DFT results

When CrRu4NbN6 [P-3m1] is calculated with PBEsol, the mean atomic volume is 9.5 Å^3/atom.
We ran r2SCAN+D3(BJ) on a 2D slab of bismuth telluride and found that its mean 2D Young's modulus is 56.70 N/m.